Simulation summary

| Compound | Space group | System | Method | Remark | Result |
|---|---|---|---|---|---|
| InGaZnO₄ (amorphous, low density, 5.24 g/cm³) | - | In atom (bonded to 5 O; to 4 O without the defect; 3.94 Å from the defect) at an O vacancy with one H 3.7 Å away (charge -1; as H on metal; the missing O was bonded to 1 In and 2 Zn; the metals nearest to the vacant site are In at 1.7 Å, Zn at 1.8 Å, Zn at 1.9 Å, Zn at 2.5 Å and Zn at 3.2 Å) | LAK on r²SCAN geometries | such values missed their lab check, which had only other elements; a learned potential made the glass; metals trap two of the electrons, and in HSE06 such forms are almost never as stable as charge +1; the sign means little, as η is near 1 | quadrupole coupling C_Q of ¹¹⁵In -189 MHz |
| bare monoclinic ZrO2(001) | - | ordered monolayer of the amine C10H6F17N (R-NH2 → RNH2*, R = 1H,1H,2H,2H-perfluorodecyl), 3.73 molecules per nm², 1 per cell | BEEF-vdW on rev-vdW-DF2 geometries | not checked against measurements; the surface may rebuild to a lower form | reaction energy per molecule (from the uncoated surface and the gas, negative if favourable) -1.86 eV |
| gaseous Cr(CO)4(N2)⁻ | - | doublet, anion of: tetracarbonyl(dinitrogen)chromium | ωB97X-D3(BJ) | - | shortest Cr-C distance (center to ligand) 1.808 Å; longest Cr-C distance (center to ligand) 1.878 Å; Cr-N distance (center to ligand) 1.951 Å; smallest C-Cr-C angle 87 degrees; largest C-Cr-C angle 170 degrees; smallest C-Cr-N angle 92 degrees |
| an O vacancy near the interface of SiO2 on Si3N4 (model 2) | - | 5.4 Å into the amorphous SiO2 from interface 1, at a site bonded to 2 Si | TASK | one site in one model; one charge is only metastable; its rebonding leaves an atom further out short of a bond; the same calculation in HSE06 missed its lab check | transition level above valence band of amorphous Si3N4 (+2/0) -0.47 eV |
| reaction Ir(C2H4)2(Cp)* → Ir(cyclo[CCHCHCHCH])(C2H4)2* + H* on Ir(111) | - | - | r²SCAN+rVV10//rev-vdW-DF2 | the same calculation in rev-vdW-DF2 missed its lab check; the barrier may be too low, as DFT didn't follow the whole path; no saddle, as the path falls straight to the products | energy of the proposed path's top above the adsorbed reactant 0.17 eV |
| aqueous conversion of [WO2(C3H3O4)2(H2O)] (distorted octahedral, singlet, ligand bound by 3 carboxyl O, protonated at carboxyl O ×2) to [WO2(C3H3O4)(C3H4O4)(OH)] (octahedral, singlet, ligand bound by 3 carboxyl O, protonated at carboxyl O ×3) | - | balanced by liquid water; ligand, in any protonation state: malonate | ωB97M-V/SMD//B3LYP-D4 with no outer waters | not checked against measurements | standard Gibbs energy change at 25 °C -10.5 kJ/mol |
| amorphous 3:2:1 indium-gallium-zinc oxide | - | O atom (bonded to 2 In, 1 Ga and 1 Zn; 3.52 Å from the defect) at an O vacancy holding one H (charge -1; as H on metal; the missing O was bonded to 2 In and 2 Ga; nearest metals Ga at 1.7 Å, Ga at 1.9 Å, In at 2.9 Å, In at 3.4 Å and In at 3.4 Å) | LAK on r²SCAN geometries | such values missed their lab check; a learned potential made the glass; it may ionize in a larger cell; metals trap two of the electrons, and in HSE06 such forms are almost never as stable as charge +1; includes a lasting rearrangement of the glass | quadrupole coupling C_Q of ¹⁷O 2.54 MHz |
| one additional C atom incorporated in an amorphous Ta₅₀Si₂₀N₃₀ matrix | - | mean of the supercells, without zero-point correction | PBEsol on rescaled r²SCAN geometries | not checked against measurements; a cell of the glass isn't fully settled; the settled glass's own saddles weren't calculated, which makes the barrier unsure; for H in metallic glasses such barriers are mostly above the measured ones; a learned potential made the glass | activation energy of permeation (per atom, from diamond) 2.09 eV |
| cubic yttria | - | Al incorporated on the Y sublattice paired with an interstitial H atom (Al(Y)–Hᵢ), charge 0, spin 1/2, on the Y site with 6 O at a mean 2.28 Å, about C1 symmetry, nucleus: Al with 4 O at 1.85 to 1.89 Å, part of the defect, 4.0 Å from the atom with the most spin | PBEsol on HSE06 geometries | this charge is never the stable one; the isotropic part lacks core polarization | isotropic ²⁷Al hyperfine coupling a -0.39 MHz; axial ²⁷Al hyperfine coupling b (A∥ = a + 2b) 0.32 MHz |
| diffusive transport of cobalt in the bulk of copper | - | - | RPBE | the same calculation in r2SCAN missed its lab check | migration barrier of the pair of substitutional Co and a vacancy on Cu sites 0.85 eV |
| reaction Al(C2H5)2(EtCp)* → Al(C2H5)2* + (EtCp)* on Al-terminated NiAl(100) | - | - | harmonic transition-state theory on r²SCAN+rVV10//rev-vdW-DF2 | the same calculation in rev-vdW-DF2 missed its lab check on barriers | log10 of the backward rate constant in s⁻¹ (300 °C, per site at unit coverages) -0.2; log10 of the reaction probability per collision from the gas (300 °C) 0.0 |
| bare w-ZnO(10-10) | - | surface Zn atom (bonded to 3 O, and to O of the adsorbate; level with the adsorbate-free surface's top heavy atom) beside intact adsorbed MeOH, adsorbed at an areal density of 0.75/nm² | r²SCAN+rVV10 | - | shortest bond length Zn-O 1.87 Å; longest bond length Zn-O 2.00 Å; bond length Zn-O (to the adsorbate) 2.03 Å |
| fluorinated α-Al₂O₃ (0001) surface with an F coverage of 10.2 nm⁻² | - | reaction Al* + 3 F* + CH4(g) → Al vacancy + AlF2(CH3)(g) + HF(g) at a top Al atom (originally bonded to 3 F and 3 O), 1.37 nm² cell of a rebuilt version of the surface | ωB97M-V//r²SCAN+rVV10 | r2SCAN+rVV10 missed its lab check on which materials etch; the surface has many rebuilt forms, and lower ones may exist | overall reaction energy per atom removed 6.35 eV |
| unsupported (210) nanosheet comprising 8 cationic layers of antipolar Pbca-Hf₀.₅Zr₀.₅O₂ | - | indexing cell: 10.0 × 5.2 × 5.1 Å, cation order: alternating Hf/Zr planes, H₂O coverage: 6 per 73 Å² cell on each face | r²SCAN+rVV10 | not checked against measurements; sensitive to the arrangement of H | mean bond length of O bound to 3 cations (at the face with the higher vacuum level) 2.10 Å; mean Bader charge of O bound to 3 cations (at the face with the higher vacuum level) -1.31 e; mean bond length of OH bound to 1 cation (at the face with the higher vacuum level) 2.10 Å; mean Bader charge of OH bound to 1 cation (at the face with the higher vacuum level) -0.68 e; mean bond length of OH bound to 2 cations (at the face with the higher vacuum level) 2.16 Å; mean Bader charge of OH bound to 2 cations (at the face with the higher vacuum level) -0.69 e |
| *CH₃OH → *CH₂OH + *H on CH₂CHCH₂*-precovered Mo(321), 2.7 CH₂CHCH₂* nm⁻² | - | surface cell area 1.11 nm² | harmonic transition-state theory on r²SCAN+rVV10//rev-vdW-DF2 | the same calculation in rev-vdW-DF2 missed its lab check on clean surfaces' barriers; the layer rearranges into a higher form than its reference, and a lower one may exist | log10 of the forward rate constant in s⁻¹ (200 °C) 6.0; log10 of the forward rate constant in s⁻¹ (300 °C) 7.2; log10 of the forward rate constant in s⁻¹ (400 °C) 8.0; log10 of the backward rate constant in s⁻¹ (300 °C, per site at unit coverages) 0.6 |
| CH₂CH₂I on the (111) surface of rhodium precovered with 3.0 PF₃ species per nm² | - | surface cell area 1.01 nm² | RPBE//rev-vdW-DF2 | the same calculation in rev-vdW-DF2 missed its lab check on clean surfaces; an adsorbed state may be short-lived | formation energy (against CH4(g), HI(g) and H2(g)) 2.60 eV |
| α-quartz silicon dioxide | P3₂21 | C incorporated on the O sublattice paired with an interstitial K atom (C(O)–Kᵢ), global-minimum configuration found for each charge state | hybrid DFT (HSE06) | the supercell may bias an open shell's anisotropy; depends on the cell's size; not checked against measurements | slope of the formation energy with tensile biaxial strain in the (001) plane (charge +1, Fermi level at the valence band top) -168 meV/%; slope of the formation energy with tensile strain under uniaxial stress along [100] (charge +1, Fermi level at the valence band top, minimum over orientations) -122 meV/%; slope of the formation energy with tensile strain under uniaxial stress along [100] (charge +1, Fermi level at the valence band top, maximum over orientations) -54 meV/% |
| gas-phase conversion of WO(OH)₃F to WO(OH)₄ via protonolysis by H₂O with release of HF | - | - | ωB97X-D3(BJ) | - | activation entropy at 298 K and 1 bar (from separated reactants, singlet path) -161.4 J/(mol K); zero-point contribution to the activation enthalpy (from separated reactants, singlet path) 4.7 kJ/mol |
| reaction H₃PO₄ + In(OH)₂(OInF₂(H₂O))(H₂O) → P(O)(OH)₂(OInF₂(H₂O)) + In(OH)₃(H₂O) in aqueous solution | - | 1 M undissociated species in pure water, implicit solvent only | PBE0-D3(BJ)/SMD//B3LYP-D4 | checked against only a few measurements | Gibbs energy of reaction at 25 °C 7.0 kJ/mol |
| cubic Sc2O3 | Ia-3 | F on O's site next to Mg on Sc's site, in its lowest form at each charge | DFT (r2SCAN) | the pair may not be bound; not checked against measurements | lowest principal value of the elastic dipole (positive if it expands the crystal) (charge -2, Fermi level at the valence band top) 2.5 eV; middle principal value of the elastic dipole (positive if it expands the crystal) (charge -2, Fermi level at the valence band top) 5.9 eV; highest principal value of the elastic dipole (positive if it expands the crystal) (charge -2, Fermi level at the valence band top) 6.1 eV |
| a 4-atom Nb cluster on monolayer 1T-HfS2 | - | lowest form found, unreacted with the surface | HSE06+D3(BJ)//r²SCAN+rVV10 | the same calculation in r2SCAN+rVV10 missed its lab check; rests on an intact structure that is metastable against reacting with the surface; the program warned about an electronic state | binding energy per atom against isolated adatoms (positive if bound) 0.23 eV; binding energy per atom against free atoms (positive if bound) 4.91 eV; energy to split into adsorbed clusters of 2 and 2 atoms 1.08 eV |
| wurtzite AlN | P63mc | Mg on Al's site next to O on N's site, charge +1, spin 1/2, about Cs symmetry, nucleus: N with 3 Al at 1.91 Å and 1 Mg at 2.21 Å, with the most spin | hybrid DFT (HSE06) | - | net p spin on the atom (in its PAW sphere) 0.411 electrons |
| gas-phase ion-pair formation e⁻ + Cr(CO)4(NMe3) → Cr(CO)4⁻ + NMe3⁺ + e⁻ | - | - | PBE0-D3(BJ)//ωB97X-D3(BJ) | not checked against measurements | thermochemical threshold energy at 0 K 7.24 eV |
| V_Si near the interface of HfO₂/SiO₂ on Si₀.₇₅Ge₀.₂₅(001) strained to Si | - | 1.6 Å deep in Si₀.₇₅Ge₀.₂₅ at the lower interface 4, Si₀.₇₅Ge₀.₂₅(001)/SiO₂, 4 Si neighbours | hybrid DFT (HSE06) | one site in one model; one charge is only metastable; the defect moves or rebonds away from this site; includes a wider rearrangement of the stack; not converged with the cell's size; this method missed its lab check; includes rebonding | mass-weighted displacement ΔQ between the charge states (+1/0) 13.3 amu^½ Å |
| aqueous-phase [Sc(C₃H₃O₄)(H₂O)₅]2+ | - | pentagonal bipyramidal, singlet, ligand bound by 2 carboxyl O, protonated at carboxyl O; ligand, in any protonation state: malonate | ωB97M-V/SMD//B3LYP-D4 with no outer waters | - | intrinsic atomic orbital charge on Sc 1.49 e; intrinsic atomic orbital charge on the malonate ligand -0.48 e; mean intrinsic atomic orbital charge per water ligand 0.20 e; intrinsic atomic orbital charge on the most positive H 0.447 e |
| TiAlN₂ | I4₁/amd | Sb incorporated on the Ti sublattice (Sb(Ti)), alloy with ordered site occupancies | optB86b-vdW on r²SCAN geometries | not checked against measurements | solution energy (against bulk Sb and bulk Ti) 8.16 eV |
| wurtzite GaN | P63mc | Ca on Ga's site next to Ge on Ga's site, charge +1, spin 1/2, about C1 symmetry, nucleus: Ga with 4 N at 1.92 to 1.96 Å, 1.96 Å from the atom with the most spin, the lower in isotropic coupling's size of 2 such | hybrid DFT (HSE06) | - | quadrupole coupling eQVzz/h of ⁶⁹Ga 21.7 MHz; field-gradient asymmetry η 0.40; net spin on the atom (in its Voronoi cell) -0.008 electrons; net s spin on the atom (in its PAW sphere) -0.006 electrons; net p spin on the atom (in its PAW sphere) -0.011 electrons; net d spin on the atom (in its PAW sphere) 0.008 electrons |
| bare buckled-dimer Ge(100)-p(2×2) + F (12.5 nm⁻²) | - | recoil ejection of F from the surface, individual trajectory of fluorine recoiling perpendicularly outward from the very top of the slab, initial kinetic energy 5.395 eV, 1 F–Ge bond to the surface, 0 K, 1.28 nm² cell | r²SCAN molecular dynamics | - | kinetic energy of the F along the normal (at 7.74 fs) 3.69 eV; kinetic energy of the F along the normal (at 17.82 fs) 1.92 eV; kinetic energy of the F along the normal (at 31.9 fs) 1.02 eV; kinetic energy of the F along the normal (at 47.17 fs) 0.67 eV; kinetic energy of the F along the normal (at 70.05 fs) 0.45 eV |
| diamond (carbon) | - | Al–vacancy pair (Al(C)–V(C)), charge 0, spin 1/2, about Cs symmetry, nucleus: C with 3 C at 1.51 to 1.53 Å and 1 Al at 1.98 Å, 4.04 Å from the atom with the most spin | hybrid DFT (HSE06) | - | isotropic ¹³C hyperfine coupling a 58.5 MHz; axial ¹³C hyperfine coupling b (A∥ = a + 2b) 17.3 MHz; net spin on the atom (in its Voronoi cell) 0.145 electrons; net s spin on the atom (in its PAW sphere) 0.011 electrons; net p spin on the atom (in its PAW sphere) 0.093 electrons |
| antimony(III) telluride (Sb₂Te₃) | - | primary knock-on tellurium atom, tetradymite structure, PKA bonded to 6 Sb, 140-atom supercell at 0 K, r2SCAN+rVV10 lattice constants, recoil direction [-0.35 1 -0.65 0.03], 36° off the nearest bond direction, impact parameter 0.9 Å to the Te atom 4.2 Å ahead | r²SCAN molecular dynamics | not checked against measurements; an atom ends near the limit at which its site counts as vacant | threshold displacement energy (for a Frenkel pair, not necessarily of the struck atom) 10.4 eV |
| CuBr (110) surface | - | reaction Cu* + Br* + 2 PMe3(g) → Cu vacancy + CuBr(PMe3)2(g) at a top Cu atom (originally bonded to 3 Br), 1.78 nm² surface cell | HSE06-D3(BJ)//r²SCAN+rVV10 | not checked against measurements; the whole slab distorted, so it may not be the real surface | overall reaction energy per atom removed -0.08 eV |
| Ge–Si bond cleavage in GeH₂F-SiH₃ (a cluster model of SiGe) by F⁻ in aqueous solution | - | adduct-free direct pathway, 1 M etchant, 3 added explicit waters | DLPNO-CCSD(T)/CBS//B3LYP-D4 plus ωB97M-V/SMD solvation | this method missed its lab check | Gibbs energy of the reactant complex relative to the separated reactants (25 °C) 39.4 kJ/mol; Gibbs energy of the first transition state relative to the separated reactants (Ge-F forms, Ge-O forms and Ge-Si breaks, 25 °C) 159.5 kJ/mol; Gibbs energy of the intermediate relative to the separated reactants (with the bond broken and a new group on the center, 25 °C) 152.5 kJ/mol; Gibbs energy of the second transition state relative to the separated reactants (H transfer, 25 °C) 156.3 kJ/mol; Gibbs energy of the product complex relative to the separated reactants (25 °C) 3.9 kJ/mol |